When AgZnGaSe3 (I-42d) is calculated with r2SCAN+rVV10, the computed Eg^dir is 0.98 eV. We ran r²SCAN on the (0 1 0) surface of CaH(BH4) (Pmn21) (remark: a learned potential puts a cut that couldn't be used 0.91 J/m² lower) and found that its E_vac − E_CBM (semilocal DFT) is 2.62 eV and its IE (semilocal DFT) is 6.77 eV. When Bi7CrSi8O28 (P1) is calculated with r²SCAN, the formation energy from the elements is -2.29 eV/atom. We ran r2SCAN, quasi-harmonic to first order on MgGaAlO4 (P4122) and found that its r²SCAN orientation-averaged coefficient of linear thermal expansion at room temperature is 5.7 10⁻⁶/K, its r²SCAN mean coefficient of linear thermal expansion (CLTE) between 300 and 1000 K is 7.6 10⁻⁶/K, its Grüneisen γ (300 K, r²SCAN) is 1.16 and its r2SCAN thermal pressure coefficient at room temperature is 3.41 MPa/K. We ran an estimate of Ce³⁺'s light (r2SCAN+U ΔSCF and a learned potential's force constants, scaled to measurement) on Y6Al2SiS14 (P3) and found that its est. Ce(III) 5d-to-4f transition energy in emission is 2.49 eV. When LiNiNbO4 (P4122) is calculated with HSE, the formation energy from the elements is -2.30 eV/atom. When Hf2Rh6H (Fm-3m) is calculated with r²SCAN, the shear modulus is 132 GPa and the E-modulus is 336 GPa. When NiTiTeO6 (P42nm) is calculated with HSE, the largest site-resolved magnetic moment is 1.72 μ_B, the volume magnetization μ0M is 0.00 T and the energy of the lowest non-ferromagnetic order relative to the ferromagnetic state is -4 meV per magnetic atom. We ran r²SCAN on NbSb3O7 (C2221) and found that its net magnetic moment μ is 0.00 μB per atom. We ran r²SCAN on HfCo4Ge2 (P42/mnm) and found that its shear modulus is 65 GPa and its E-modulus is 172 GPa. When Rb2NaCrO3(OH)3 (R3) (treated as non-magnetic) is calculated with r²SCAN, the density ρ is 3.64 g/cm³ and the atomization energy per atom is 3.89 eV/atom. When a Cu8Ag(0 0 1) slab (I4/mmm) is calculated with r²SCAN (remark: on the Cu side of (001), nearest to Cu), the dissociative adsorption barrier of gas-phase H2O (r2SCAN) is 0.45 eV, the dissociation barrier of adsorbed H2O (r2SCAN) is 0.80 eV, the H2O dissociation TS energy (r2SCAN) is 0.45 eV and the adsorption energy ΔE_ads of H2O dissociated into neighboring fragments, calculated with r2SCAN is -0.50 eV.